Simulation summary

Q: What does HSE06 ΔSCF on r2SCAN+rVV10 geometries give for a surface Hf atom (bonded to 4 F and 4 O; 2.2 Å below the adsorbate-free surface's top heavy atom) beside intact adsorbed SiHMe3 on F-terminated m-HfO2(-111) (18.3 F nm⁻²) (adsorbate coverage of 0.76 per nm²) (remark: its lab check passed, but had no case like this; the surface is metastable, as it has a lower form; a bond of the surface opens; less sure for a transition metal in a compound)?
A: The Hf 4f7/2 binding energy shift relative to the substrate peak is 1.02 eV.